First-principles data

DFT (PBEsol) gives rhombohedral CdZn4S2Se3 in R3m, #160 a single-crystal elastic constant C13 of 41.79 GPa, a single-crystal elastic constant C33 of 120.7 GPa, a single-crystal elastic constant C44 of 22.61 GPa, a Poisson's ratio (Hill) of 0.323, a polycrystalline longitudinal sound velocity of 4.481 km s⁻¹ and a transverse sound velocity vt of the polycrystalline aggregate of 2.290 km s⁻¹. DFT (PBEsol) predicts that Ru5Co2 in R-3m has a single-crystal elastic constant C13 of 142.1 GPa, a single-crystal elastic constant C33 of 583.1 GPa, a single-crystal elastic constant C44 of 144.2 GPa, a largest single-site spin moment (m_max) of 1.593 Bohr magnetons, a Poisson's ratio (Hill) of 0.262 and a polycrystalline longitudinal sound velocity of 6.711 km s⁻¹. DFT (PBEsol) predicts that Ti2Fe3As2 in R3m has a single-crystal elastic constant C13 of 136.7 GPa, a single-crystal elastic constant C33 of 342.7 GPa, a single-crystal elastic constant C44 of 104.8 GPa and a Poisson's ratio (Hill) of 0.279. DFT (PBEsol) predicts that tetragonal FePd8 in I4/mmm, #139 has a single-crystal elastic constant C13 of 175.5 GPa, a single-crystal elastic constant C33 of 254.6 GPa, a single-crystal elastic constant C44 of 105.8 GPa, a largest single-site spin moment (m_max) of 3.359 Bohr magnetons, a Poisson's ratio (Hill) of 0.343 and a polycrystalline longitudinal sound velocity of 5.041 km s⁻¹. DFT (PBEsol) gives tetragonal Mn5Fe2Ni3 in P4/mmm, #123 a single-crystal elastic constant C13 of 158.0 GPa, a single-crystal elastic constant C33 of 235.3 GPa, a single-crystal elastic constant C44 of 134.3 GPa, a largest single-site spin moment (m_max) of 3.382 Bohr magnetons and a Poisson's ratio (Hill) of 0.318. DFT (PBEsol) predicts that rhombohedral Ag2PbSnCl6 in R3, #146 has a single-crystal elastic constant C13 of 25.42 GPa, a single-crystal elastic constant C33 of 28.02 GPa, a single-crystal elastic constant C44 of 5.35 GPa and a Poisson's ratio (Hill) of 0.436. DFT (PBEsol) gives rhombohedral Y2Co3Rh in R-3m, #166 (remark: not the ground state) a single-crystal elastic constant C13 of 79.72 GPa, a single-crystal elastic constant C33 of 137.7 GPa, a single-crystal elastic constant C44 of 51.78 GPa, a max. Γ phonon freq. (computed cell) of 261.2 cm⁻¹, a largest single-site spin moment (m_max) of 0.937 Bohr magnetons and a Poisson's ratio (Hill) of 0.325. DFT (PBEsol) gives hexagonal Sc3RuCo2Sn3 in P-62m, #189 a single-crystal elastic constant C13 of 91.93 GPa, a single-crystal elastic constant C33 of 147.0 GPa, a single-crystal elastic constant C44 of 70.93 GPa, a Poisson's ratio (Hill) of 0.318, a polycrystalline longitudinal sound velocity of 5.106 km s⁻¹ and a transverse sound velocity vt of the polycrystalline aggregate of 2.640 km s⁻¹. r2SCAN meta-GGA gives tetragonal Fe5Pt3Pd2 in P4/mmm, #123 a single-crystal elastic constant C13 of 155.5 GPa, a single-crystal elastic constant C33 of 295.4 GPa, a single-crystal elastic constant C44 of 101.9 GPa, a largest single-site spin moment (m_max) of 3.291 Bohr magnetons, a Poisson's ratio (Hill) of 0.312 and a polycrystalline longitudinal sound velocity of 4.939 km s⁻¹. DFT (PBEsol) gives rhombohedral Ir2Co5 in R-3m, #166 a single-crystal elastic constant C13 of 122.9 GPa, a single-crystal elastic constant C33 of 458.5 GPa, a single-crystal elastic constant C44 of 116.7 GPa, a largest single-site spin moment (m_max) of 1.756 Bohr magnetons, a Poisson's ratio (Hill) of 0.269 and a polycrystalline longitudinal sound velocity of 5.705 km s⁻¹. rVV10 gives rhombohedral Ag2MoBr6 in R-3, #148 a single-crystal elastic constant C13 of 14.22 GPa, a single-crystal elastic constant C33 of 30.99 GPa, a single-crystal elastic constant C44 of 8.91 GPa, a largest single-site spin moment (m_max) of 1.779 Bohr magnetons and a Poisson's ratio (Hill) of 0.329. DFT (PBEsol) predicts that trigonal Rb2KAt3 in P-3m1, #164 has a single-crystal elastic constant C13 of 8.73 GPa, a single-crystal elastic constant C33 of 13.70 GPa, a single-crystal elastic constant C44 of 8.51 GPa, a Poisson's ratio (Hill) of 0.299, a polycrystalline longitudinal sound velocity of 1.900 km s⁻¹ and a transverse sound velocity vt of the polycrystalline aggregate of 1.018 km s⁻¹. DFT (PBEsol) gives rhombohedral Fe3SnGe in R-3m, #166 a single-crystal elastic constant C13 of 59.42 GPa, a single-crystal elastic constant C33 of 226.7 GPa, a single-crystal elastic constant C44 of 64.37 GPa, a largest single-site spin moment (m_max) of 1.971 Bohr magnetons, a Poisson's ratio (Hill) of 0.268 and a polycrystalline longitudinal sound velocity of 5.244 km s⁻¹. DFT (PBEsol) gives AlB2-type ScZn2 a single-crystal elastic constant C13 of 52.52 GPa, a single-crystal elastic constant C33 of 111.3 GPa, a single-crystal elastic constant C44 of 53.26 GPa, a Poisson's ratio (Hill) of 0.231, a polycrystalline longitudinal sound velocity of 5.289 km s⁻¹ and a transverse sound velocity vt of the polycrystalline aggregate of 3.130 km s⁻¹. DFT (PBEsol) predicts that tetragonal Zr5Fe4Rh in P4/mmm, #123 has a single-crystal elastic constant C13 of 131.9 GPa, a single-crystal elastic constant C33 of 252.2 GPa, a single-crystal elastic constant C44 of 44.48 GPa, a largest single-site spin moment (m_max) of 0.682 Bohr magnetons, a Poisson's ratio (Hill) of 0.357 and a polycrystalline longitudinal sound velocity of 5.396 km s⁻¹. rVV10 gives trigonal HfSn4Se10 in P-3m1, #164 a single-crystal elastic constant C13 of 17.57 GPa, a single-crystal elastic constant C33 of 34.40 GPa, a single-crystal elastic constant C44 of 8.67 GPa and a Poisson's ratio (Hill) of 0.279. r2SCAN meta-GGA gives tetragonal ScMnSi in P4/nmm, #129 a single-crystal elastic constant C13 of 64.64 GPa, a single-crystal elastic constant C33 of 210.2 GPa, a single-crystal elastic constant C44 of 77.43 GPa, a largest single-site spin moment (m_max) of 2.590 Bohr magnetons, a Poisson's ratio (Hill) of 0.228 and a polycrystalline longitudinal sound velocity of 7.069 km s⁻¹. DFT (PBEsol) gives rhombohedral Ni2CuAl in R-3m, #166 a single-crystal elastic constant C13 of 98.09 GPa, a single-crystal elastic constant C33 of 347.1 GPa, a single-crystal elastic constant C44 of 67.58 GPa, a largest single-site spin moment (m_max) of 0.290 Bohr magnetons and a Poisson's ratio (Hill) of 0.316. DFT (PBEsol) predicts that tetragonal InAl4Sb5 in I-4m2, #119 has a single-crystal elastic constant C13 of 39.03 GPa, a single-crystal elastic constant C33 of 75.55 GPa, a single-crystal elastic constant C44 of 34.52 GPa, a Poisson's ratio (Hill) of 0.276, an estimated Vickers hardness (empirical correlation) of 4.092 GPa and a polycrystalline longitudinal sound velocity of 4.377 km s⁻¹. DFT (PBEsol) gives Fe2Al3 in I4/mmm a single-crystal elastic constant C13 of 114.9 GPa, a single-crystal elastic constant C33 of 223.1 GPa, a single-crystal elastic constant C44 of 142.2 GPa, a largest single-site spin moment (m_max) of 0.122 Bohr magnetons, a Poisson's ratio (Hill) of 0.237 and a polycrystalline longitudinal sound velocity of 7.607 km s⁻¹. DFT (PBEsol) predicts that trigonal MgAs2O6 in P-31m, #162 has a single-crystal elastic constant C13 of 55.97 GPa, a single-crystal elastic constant C33 of 181.6 GPa, a single-crystal elastic constant C44 of 57.50 GPa, a Poisson's ratio (Hill) of 0.258, a polycrystalline longitudinal sound velocity of 7.164 km s⁻¹ and a transverse sound velocity vt of the polycrystalline aggregate of 4.091 km s⁻¹. DFT (PBEsol) gives tetragonal Fe4NiAl5 in P4/mmm, #123 a single-crystal elastic constant C13 of 138.2 GPa, a single-crystal elastic constant C33 of 287.5 GPa, a single-crystal elastic constant C44 of 144.5 GPa, a largest single-site spin moment (m_max) of 0.773 Bohr magnetons, a Poisson's ratio (Hill) of 0.258 and a polycrystalline longitudinal sound velocity of 7.427 km s⁻¹. r2SCAN meta-GGA gives tetragonal Fe13Ir3 in P4/mmm, #123 a single-crystal elastic constant C13 of 160.1 GPa, a single-crystal elastic constant C33 of 303.2 GPa, a single-crystal elastic constant C44 of 122.0 GPa, a largest single-site spin moment (m_max) of 2.985 Bohr magnetons, a Poisson's ratio (Hill) of 0.303 and a polycrystalline longitudinal sound velocity of 5.515 km s⁻¹. DFT (PBEsol) gives Y2PtTe in R-3m a single-crystal elastic constant C13 of 58.26 GPa, a single-crystal elastic constant C33 of 117.5 GPa, a single-crystal elastic constant C44 of 38.04 GPa, a Poisson's ratio (Hill) of 0.314, a polycrystalline longitudinal sound velocity of 3.787 km s⁻¹ and a transverse sound velocity vt of the polycrystalline aggregate of 1.972 km s⁻¹. DFT (PBEsol) gives tetragonal MnCoAl in P4/nmm, #129 a single-crystal elastic constant C13 of 165.8 GPa, a single-crystal elastic constant C33 of 266.4 GPa, a single-crystal elastic constant C44 of 175.1 GPa, a largest single-site spin moment (m_max) of 1.387 Bohr magnetons, a Poisson's ratio (Hill) of 0.252 and a polycrystalline longitudinal sound velocity of 7.298 km s⁻¹. DFT (PBEsol) predicts that hexagonal MnNi5 in P-62m, #189 has a single-crystal elastic constant C13 of 120.6 GPa, a single-crystal elastic constant C33 of 397.4 GPa, a single-crystal elastic constant C44 of 74.10 GPa, a largest single-site spin moment (m_max) of 2.913 Bohr magnetons, a Poisson's ratio (Hill) of 0.305 and a polycrystalline longitudinal sound velocity of 5.949 km s⁻¹. DFT (PBEsol) predicts that tetragonal SrMnSi in P4/nmm, #129 has a single-crystal elastic constant C13 of 18.99 GPa, a single-crystal elastic constant C33 of 35.70 GPa, a single-crystal elastic constant C44 of 19.79 GPa, a largest single-site spin moment (m_max) of 2.016 Bohr magnetons, a Poisson's ratio (Hill) of 0.208 and a polycrystalline longitudinal sound velocity of 4.080 km s⁻¹. DFT (PBEsol) gives Pb5SSe2Te2 in C2/m (remark: doubtful: it relaxed to a cell whose proportions differ from the given one's by over 8%) a single-crystal elastic constant C13 of 39.67 GPa, a single-crystal elastic constant C33 of 71.80 GPa, a single-crystal elastic constant C44 of 46.90 GPa, a Poisson's ratio (Hill) of 0.261, a polycrystalline longitudinal sound velocity of 3.290 km s⁻¹ and a transverse sound velocity vt of the polycrystalline aggregate of 1.872 km s⁻¹. DFT (PBEsol) predicts that rhombohedral Rb2AuCl in R-3m, #166 has a single-crystal elastic constant C13 of 11.31 GPa, a single-crystal elastic constant C33 of 20.48 GPa, a single-crystal elastic constant C44 of 10.81 GPa, a Poisson's ratio (Hill) of 0.296, a polycrystalline longitudinal sound velocity of 2.232 km s⁻¹ and a transverse sound velocity vt of the polycrystalline aggregate of 1.202 km s⁻¹. DFT (PBEsol) predicts that tetragonal La2FeAlC in P4/mmm, #123 has a single-crystal elastic constant C13 of 37.20 GPa, a single-crystal elastic constant C33 of 271.2 GPa, a single-crystal elastic constant C44 of 40.98 GPa, a largest single-site spin moment (m_max) of 0.538 Bohr magnetons, a Poisson's ratio (Hill) of 0.299 and a polycrystalline longitudinal sound velocity of 4.882 km s⁻¹. rVV10 predicts that rhombohedral Li2HfCl6 in R-3, #148 has a single-crystal elastic constant C13 of 7.21 GPa, a single-crystal elastic constant C33 of 28.37 GPa, a single-crystal elastic constant C44 of 5.99 GPa and a Poisson's ratio (Hill) of 0.269. DFT-LDA predicts that rhombohedral Sn2Ge3Te5 in R3m, #160 has a single-crystal elastic constant C13 of 27.56 GPa, a single-crystal elastic constant C33 of 54.40 GPa, a single-crystal elastic constant C44 of 39.10 GPa and a Poisson's ratio (Hill) of 0.217.